DFT results

We ran r2SCAN on r2SCAN+rVV10 geometries on N-doped HfS2 (P3̅m1), 2.08% N_S, 6.2×10²⁰ cm⁻³ (layered crystal in bulk form, neutral dopant superlattice, r2SCAN+rVV10 cell parameters of the undoped host, SOC excluded) (remark: not checked against measurements) and found that its number of valence-band holes per acceptor is 1. When the reaction NiCp(NO)* → Ni(NO)* + (Cp)* on Ni-terminated δ-Ni2Si(100) (axes b < a < c) precovered with 4.8 I per nm² (surface cell area 1.05 nm²) is calculated with harmonic transition-state theory on optB88-vdW//rev-vdW-DF2 (remark: the same calculation in rev-vdW-DF2 missed its lab check on clean surfaces' barriers; the saddle has no imaginary mode on a rigid slab; may be too fast, as any rise to the separated fragments isn't counted), the lg(k_fwd/s⁻¹) at 200 °C is 3.6, the lg(k_fwd/s⁻¹) at 300 °C is 5.1, the lg(k_fwd/s⁻¹) at 400 °C is 6.2 and the log10 γ (reaction probability per gas-phase collision with the surface, no blocking by the layer, 300 °C) is -0.2.